With r²SCAN with spin–orbit coupling, we obtain for C22H32N4O4 (P-1) an energy separation of the spin-split valence bands of 0.00 meV, a valence-band spin-splitting constant of 0.00 eV Å, a spin-splitting energy ΔE (CB) of 0.00 meV and a conduction-band spin-splitting coefficient α of 0.00 eV Å.
With r²SCAN with spin–orbit coupling, we obtain for CGeNaO7P (P21/m) an energy separation of the spin-split valence bands of 0.00 meV, a valence-band spin-splitting constant of 0.00 eV Å, a spin-splitting energy ΔE (CB) of 0.00 meV and a conduction-band spin-splitting coefficient α of 0.00 eV Å.
Calculations on NaS4YZr (P2/m) with r²SCAN with spin–orbit coupling yield an energy separation of the spin-split valence bands of 0.00 meV, a valence-band spin-splitting constant of 0.00 eV Å, a spin-splitting energy ΔE (CB) of 0.00 meV and a conduction-band spin-splitting coefficient α of 0.00 eV Å.
With r²SCAN with spin–orbit coupling, we obtain for Ge3Li3P7 (P21/m) an energy separation of the spin-split valence bands of 0.00 meV, a valence-band spin-splitting constant of 0.00 eV Å, a spin-splitting energy ΔE (CB) of 0.00 meV and a conduction-band spin-splitting coefficient α of 0.00 eV Å.
With r²SCAN with spin–orbit coupling, we obtain for O4TaTl (P2/c) an energy separation of the spin-split valence bands of 0.00 meV, a valence-band spin-splitting constant of 0.00 eV Å, a spin-splitting energy ΔE (CB) of 0.00 meV and a conduction-band spin-splitting coefficient α of 0.00 eV Å.
With r²SCAN with spin–orbit coupling, we obtain for HITeTi (R3m) an energy separation of the spin-split valence bands of 180 meV and a spin-splitting energy ΔE (CB) of 40 meV.
Calculations on C13H9BrN2O2 (P21) with r²SCAN with spin–orbit coupling yield an energy separation of the spin-split valence bands of 0.00 meV and a spin-splitting energy ΔE (CB) of 0.00 meV.
Calculations on Na2BaPbBr6 (R3) with r²SCAN with spin–orbit coupling yield an energy separation of the spin-split valence bands of 85 meV, a spin-splitting energy ΔE (CB) of 86 meV and a conduction-band spin-splitting coefficient α of 0.31 eV Å.
With r²SCAN with spin–orbit coupling, we obtain for BrCl4In (C2/c) an energy separation of the spin-split valence bands of 0.00 meV, a valence-band spin-splitting constant of 0.00 eV Å, a spin-splitting energy ΔE (CB) of 0.00 meV and a conduction-band spin-splitting coefficient α of 0.00 eV Å.
Calculations on BiNSr2Zn (P21/m) with r²SCAN with spin–orbit coupling yield an energy separation of the spin-split valence bands of 0.00 meV, a valence-band spin-splitting constant of 0.00 eV Å, a spin-splitting energy ΔE (CB) of 0.00 meV and a conduction-band spin-splitting coefficient α of 0.00 eV Å.
Calculations on C7H17NaO10 (P21) with r²SCAN with spin–orbit coupling yield an energy separation of the spin-split valence bands of 0.00 meV and a spin-splitting energy ΔE (CB) of 0.00 meV.
With r²SCAN with spin–orbit coupling, we obtain for C15H13AgN8O3 (P-1) an energy separation of the spin-split valence bands of 0.00 meV, a valence-band spin-splitting constant of 0.00 eV Å, a spin-splitting energy ΔE (CB) of 0.00 meV and a conduction-band spin-splitting coefficient α of 0.00 eV Å.
With r²SCAN with spin–orbit coupling, we obtain for C16H11N5S2 (P-1) an energy separation of the spin-split valence bands of 0.00 meV, a valence-band spin-splitting constant of 0.00 eV Å, a spin-splitting energy ΔE (CB) of 0.00 meV and a conduction-band spin-splitting coefficient α of 0.00 eV Å.
With r²SCAN with spin–orbit coupling, we obtain for H2INa (Pmmn) an energy separation of the spin-split valence bands of 0.00 meV, a valence-band spin-splitting constant of 0.00 eV Å, a spin-splitting energy ΔE (CB) of 0.00 meV and a conduction-band spin-splitting coefficient α of 0.00 eV Å.
With r²SCAN with spin–orbit coupling, we obtain for Li2Na2Se4Ti (I-42m) an energy separation of the spin-split valence bands of 56 meV, a valence-band spin-splitting constant of 0.40 eV Å and a spin-splitting energy ΔE (CB) of 0.00 meV.
With r²SCAN with spin–orbit coupling, we obtain for aluminium antimonide (AlSb) (P42/mnm) an energy separation of the spin-split valence bands of 0.00 meV, a valence-band spin-splitting constant of 0.00 eV Å, a spin-splitting energy ΔE (CB) of 0.00 meV and a conduction-band spin-splitting coefficient α of 0.00 eV Å.
With r²SCAN with spin–orbit coupling, we obtain for RbK3Na2Br6 (C2/m) an energy separation of the spin-split valence bands of 0.00 meV, a valence-band spin-splitting constant of 0.00 eV Å, a spin-splitting energy ΔE (CB) of 0.00 meV and a conduction-band spin-splitting coefficient α of 0.00 eV Å.
With r²SCAN with spin–orbit coupling, we obtain for C3H7N3O5 (C2/c) an energy separation of the spin-split valence bands of 0.00 meV, a valence-band spin-splitting constant of 0.00 eV Å, a spin-splitting energy ΔE (CB) of 0.00 meV and a conduction-band spin-splitting coefficient α of 0.00 eV Å.
With r²SCAN with spin–orbit coupling, we obtain for C20H14Br2O2 (P-1) an energy separation of the spin-split valence bands of 0.00 meV, a valence-band spin-splitting constant of 0.00 eV Å, a spin-splitting energy ΔE (CB) of 0.00 meV and a conduction-band spin-splitting coefficient α of 0.00 eV Å.
Calculations on O2Rb6Se (C2/m) with r²SCAN with spin–orbit coupling yield an energy separation of the spin-split valence bands of 0.00 meV, a valence-band spin-splitting constant of 0.00 eV Å, a spin-splitting energy ΔE (CB) of 0.00 meV and a conduction-band spin-splitting coefficient α of 0.00 eV Å.
Calculations on Cl8Ga2NaPa (P2/m) with r²SCAN with spin–orbit coupling yield an energy separation of the spin-split valence bands of 0.00 meV, a valence-band spin-splitting constant of 0.00 eV Å, a spin-splitting energy ΔE (CB) of 0.00 meV and a conduction-band spin-splitting coefficient α of 0.00 eV Å.
With r²SCAN with spin–orbit coupling, we obtain for MgBr2·6H2O (C2/m) an energy separation of the spin-split valence bands of 0.00 meV, a valence-band spin-splitting constant of 0.00 eV Å, a spin-splitting energy ΔE (CB) of 0.00 meV and a conduction-band spin-splitting coefficient α of 0.00 eV Å.
Calculations on C14H18BrF2NO3 (P21) with r²SCAN with spin–orbit coupling yield an energy separation of the spin-split valence bands of 0.00 meV and a spin-splitting energy ΔE (CB) of 0.00 meV.
Calculations on selenium monosulfide (SeS) (Fddd) with r²SCAN with spin–orbit coupling yield an energy separation of the spin-split valence bands of 0.00 meV, a valence-band spin-splitting constant of 0.00 eV Å, a spin-splitting energy ΔE (CB) of 0.00 meV and a conduction-band spin-splitting coefficient α of 0.00 eV Å.
With r²SCAN with spin–orbit coupling, we obtain for disodium hexasulfide (NaS3) (P21/c) an energy separation of the spin-split valence bands of 0.00 meV, a valence-band spin-splitting constant of 0.00 eV Å, a spin-splitting energy ΔE (CB) of 0.00 meV and a conduction-band spin-splitting coefficient α of 0.00 eV Å.
With r²SCAN with spin–orbit coupling, we obtain for NZP-type CsZP an energy separation of the spin-split valence bands of 0.00 meV, a valence-band spin-splitting constant of 0.00 eV Å, a spin-splitting energy ΔE (CB) of 0.00 meV and a conduction-band spin-splitting coefficient α of 0.00 eV Å.
Calculations on Bi2O2S3Sr2 (C2/m) with r²SCAN with spin–orbit coupling yield an energy separation of the spin-split valence bands of 0.00 meV, a valence-band spin-splitting constant of 0.00 eV Å, a spin-splitting energy ΔE (CB) of 0.00 meV and a conduction-band spin-splitting coefficient α of 0.00 eV Å.
With r²SCAN with spin–orbit coupling, we obtain for O3PbRbY (P21/m) an energy separation of the spin-split valence bands of 0.00 meV, a valence-band spin-splitting constant of 0.00 eV Å, a spin-splitting energy ΔE (CB) of 0.00 meV and a conduction-band spin-splitting coefficient α of 0.00 eV Å.
Calculations on Cu5PS4Cl2 (Amm2) with r²SCAN with spin–orbit coupling yield an energy separation of the spin-split valence bands of 1 meV and a spin-splitting energy ΔE (CB) of 0.00 meV.
With r²SCAN with spin–orbit coupling, we obtain for Cu2CdO4 (I41/amd) an energy separation of the spin-split valence bands of 0.00 meV, a valence-band spin-splitting constant of 0.00 eV Å, a spin-splitting energy ΔE (CB) of 0.00 meV and a conduction-band spin-splitting coefficient α of 0.00 eV Å.
With r²SCAN with spin–orbit coupling, we obtain for Ba3Bi2F12 (P1) an energy separation of the spin-split valence bands of 27 meV, a valence-band spin-splitting constant of 0.13 eV Å and a spin-splitting energy ΔE (CB) of 670 meV.
With r²SCAN with spin–orbit coupling, we obtain for FNaO4PY (C2/m) an energy separation of the spin-split valence bands of 0.00 meV, a valence-band spin-splitting constant of 0.00 eV Å, a spin-splitting energy ΔE (CB) of 0.00 meV and a conduction-band spin-splitting coefficient α of 0.00 eV Å.